Simulation summary

formula & case & functional & remark & result \\
\hline
Q³ α-cristobalite SiO₂(101) surface (4.9 SiOH nm⁻²) & band of the bend of OH bonded to Si (mixed with the rock of CH3 bonded to C; antisymmetric N-C stretch of CH2 bonded to C and N; the higher in wavenumber of 2 such; one mode per cell) at the reacting site after the step O-SiMe3* + SiH2(NEt2)2 → O-SiH2(NEt2)* + SiMe3(NEt2) (earlier: SiMe3(NMe2) binds at O-H and loses NMe2 as HNMe2), 1.6 nm² cell & r²SCAN+rVV10 & not checked against measurements; the product may have lower forms & infrared intensity per cell for polarization perpendicular to the surface 0.0 km/mol \\
Ru(0001), with a quarter layer of O in hcp hollows (2×2) & band of the C-H stretch of CH2 bonded to C and Ru (the higher in wavenumber of 2 such; one mode per cell) at the reacting site after the step Pt(MeCp)Me3 → C9H15Pt* + H* (Pt(MeCp)Me3 dissociates at a C-H bond of the ring's methyl), 1.0 nm² cell & DFT (PBEsol) & not checked against measurements; the product may have lower forms & infrared intensity per cell for polarization perpendicular to the surface 4.0 km/mol \\
hydroxylated m-ZrO₂(001) with 7.5 bridging OH/nm² & band of the bend of OH bonded to two Zr (the highest in wavenumber of 4 such; 3 modes per cell) at the reacting site before the step O-H* + SiMe3(NMe2) → O-SiMe3* + HNMe2, 1.1 nm² cell & r²SCAN+rVV10 & not checked against measurements & infrared intensity per cell for polarization perpendicular to the surface 4.3 km/mol \\
otherwise H-covered Si(110) & band of the Si-C stretch of CH3 bonded to Si (mixed with the wag of SiH2 bonded to C and Ge; one mode per cell) at the reacting site after the step SiH3CH3(g) → SiH2CH3* + H* (at two bonded surface atoms (bare Ge and bare Ge)), 1.3 nm² cell & DFT (PBEsol) & not checked against measurements; the product may have lower forms & infrared intensity per cell for polarization perpendicular to the surface 17 km/mol \\
amorphous HfO2 with 6.7 OH per nm² & band of the bend of OH bonded to two Hf (the 4th highest in wavenumber of 6 such; 2 modes per cell), 1.2 nm² cell & r²SCAN+rVV10 & not checked against measurements; one small patch, and a learned potential made the glass & infrared intensity per cell for polarization perpendicular to the surface 45 km/mol \\
surface-hydroxylated α-Al₂O₃(0001) with bridge-bonded OH at an areal density of 15.3 nm⁻² & band of the bend of CH bonded to two C (mixed with the C-C stretch of CH bonded to two C; antisymmetric deformation of CH3 bonded to C; the highest in wavenumber of 7 such; one mode per cell) at the reacting site after the step O-H* + Hf(MeCp)2Me(OMe) → O-Hf(MeCp)2(OMe)* + CH4, 1.4 nm² cell & DFT (PBEsol) & not checked against measurements; the product may have lower forms & infrared intensity per cell for polarization perpendicular to the surface 5.2 km/mol \\
a-InGaZnO₄ surface at a coverage of 6.9 OH/nm² & band of the O-H stretch of weakly hydrogen-bonded OH bonded to Ga and In (one mode per cell) at the reacting site before the step O-H* + O-SiH3* → (O)2SiH2* + H2 (earlier: SiH3(NiPr2) binds at O-H and loses NiPr2 as HNiPr2), 1.2 nm² cell & r²SCAN+rVV10 & not checked against measurements; one small patch, and a learned potential made the glass & infrared intensity per cell for polarization perpendicular to the surface 42 km/mol \\
pristine β-Si₃N₄(0001) & band of the N-C stretch of CH3 bonded to N (mixed with the N-C stretch of CH2 bonded to C and N; the higher in wavenumber of 2 such; one mode per cell) at the reacting site after the step Hf(NEtMe)4 → Hf(NEtMe)3* + NEtMe*, 1.5 nm² cell & r²SCAN+rVV10 & not checked against measurements; the product may have lower forms & infrared intensity per cell for polarization perpendicular to the surface 24 km/mol \\
clean (111) surface of iridium & band of the bend of CH bonded to two C and Ru (mixed with the C-C stretch of CH bonded to two C and Ru; the highest in wavenumber of 6 such; 2 modes per cell) at the reacting site after the step RuCp2 → Ru(C5H5)* + C5H5*, 1.0 nm² cell & DFT (PBEsol) & not checked against measurements; the product may have lower forms & infrared intensity per cell for polarization perpendicular to the surface 0.0 km/mol \\
AlN(101̄0) with NH₂ and H coadsorbed one per site on all first-layer Al and N atoms respectively & band of the rock of CH3 bonded to N (mixed with the rock of CH3 bonded to C; the higher in wavenumber of 2 such; 3 modes per cell) at the reacting site after the step N-H* + Hf(NEtMe)4 → N-Hf(NEtMe)3* + HNEtMe, 0.9 nm² cell & DFT (PBEsol) & not checked against measurements; the product may have lower forms; rough, from few k-points & in-plane IR intensity per cell (x + y) 240 km/mol \\
clean (111) surface of rhodium & band of the antisymmetric deformation of CH3 bonded to In (4 modes per cell) at the reacting site after the step InMe3 → InMe2* + Me*, 1.0 nm² cell & DFT (PBEsol) & not checked against measurements; the product may have lower forms & infrared intensity per cell for polarization perpendicular to the surface 0.2 km/mol \\
Si₀.₅Ge₀.₅(100), with OH on each dimer's Si and H on its Ge, on alternate sides of the row & band of the O-H stretch of hydrogen-bonded OH bonded to Si (2 modes per cell) at the reacting site after the step O-H* + MoO2Cl2 → O-MoO2Cl* + HCl, 1.2 nm² cell & DFT (PBEsol) & not checked against measurements; one random arrangement of the alloy; the product may have lower forms & infrared intensity per cell for polarization perpendicular to the surface 43 km/mol \\